orthorhombic perovskite NdInO$_3$ by r2SCAN => shear modulus 65 GPa, modulus of elasticity 172 GPa